Computed values

compound; case; theory; remark; electron-impact ionization rate coefficient (Maxwellian electrons, kT = 2 eV) [m³/s]; electron-impact ionization rate coefficient (Maxwellian electrons, kT = 3 eV) [m³/s]; electron-impact ionization rate coefficient (Maxwellian electrons, kT = 5 eV) [m³/s]; electron-impact ionization rate coefficient (Maxwellian electrons, kT = 10 eV) [m³/s]
gaseous ZrCp(NH2); name: amido(cyclopentadienyl)zirconium; binary-encounter-Bethe (BEB) theory on Hartree-Fock orbitals with an ωB97M-V threshold; "not checked against measurements; Hartree-Fock's electronic state may differ from DFT's"; 2.5e-15; 1.1e-14; 4.4e-14; 1.7e-13